First-principles data

formula; symmetry; method; result
PbMnSc; P-62m, hexagonal; GGA-PBEsol; "density 8.653 g/cm^3; mean nearest-neighbour distance 2.762 angstrom; a-axis lattice constant 6.845 angstrom; unit cell dimension c 4.358 angstrom; average bond length from Mn to its 12 closest atoms 2.994 angstrom"
Ti4TaV3N4; I4mm; r²SCAN; "density 6.994 g/cm^3; mean nearest-neighbour distance 2.003 angstrom; a-axis lattice constant 4.341 angstrom; unit cell dimension c 14.64 angstrom; ⟨dNN⟩ for V 1.957 angstrom; ⟨dNN⟩ for Ta 2.064 angstrom"
Ba₄SiGeO₈; Pm, monoclinic; HSE; "density 5.038 g/cm^3; mean nearest-neighbour distance 1.969 angstrom; a-axis lattice constant 5.878 angstrom; unit cell dimension b 5.830 angstrom; unit cell dimension c 7.744 angstrom; cell angle beta (conventional cell) 104.9 °"
Cd₄Ni₁₆LuY₃; P-43m, cubic; r²SCAN; "density 9.024 g/cm^3; mean nearest-neighbour distance 2.576 angstrom; a-axis lattice constant 6.958 angstrom; average bond length from Y to its 16 closest atoms 2.923 angstrom; average bond length from Lu to its 16 closest atoms 2.903 angstrom"
Mo₄As₅P; Cm, monoclinic; r²SCAN; "density 7.515 g/cm^3; mean nearest-neighbour distance 2.437 angstrom; a-axis lattice constant 18.27 angstrom; unit cell dimension b 3.413 angstrom; unit cell dimension c 5.911 angstrom; cell angle beta (conventional cell) 108.9 °"
SnZn₂GeAsSb₃; P1, triclinic; r²SCAN; "density 5.566 g/cm^3; mean nearest-neighbour distance 2.553 angstrom; a-axis lattice constant 6.104 angstrom; unit cell dimension b 6.115 angstrom; unit cell dimension c 7.452 angstrom; average bond length from Sn to its 4 closest atoms 2.772 angstrom"
Sn₃Al₄La₂Si; Amm2, orthorhombic; GGA-PBEsol; "density 5.546 g/cm^3; mean nearest-neighbour distance 2.755 angstrom; a-axis lattice constant 6.152 angstrom; unit cell dimension b 6.244 angstrom; unit cell dimension c 12.00 angstrom; average bond length from Si to its 5 closest atoms 2.571 angstrom"
Zn₂PdAg₃Ca₄; C2, monoclinic; r²SCAN; "density 5.192 g/cm^3; mean nearest-neighbour distance 2.810 angstrom; a-axis lattice constant 10.05 angstrom; unit cell dimension b 5.823 angstrom; unit cell dimension c 8.765 angstrom; cell angle beta (conventional cell) 116.0 °"